Crystal	Case	Method	Remark	Mo 3d5/2 core-level binding energy relative to EF (calibrated against one experimental peak) [eV]	Binding energy offset of the molybdenum 3d5/2 photoemission peak from the substrate's own peak [eV]
bare Mo(110)	surface Mo atom (bonded to 2 H and 10 Mo; level with the adsorbate-free surface's top heavy atom; one of 2 alike) beside reacted H2 (split into 2 × H (on Mo)), coverage 0.89 per nm²	RPBE ΔSCF on r2SCAN+rVV10 geometries	other products may be lower	227.81	-0.09